Computed values

Compound & Space group & Case & Functional & E$_{vac}$ − E$_{CBM}$ [eV] \\
\hline
ZnTeMoO$_6$ & P2$_1$2$_1$2, No. 18 & freestanding sheet, 1L nanosheet & DFT (LDA) & 5.09 \\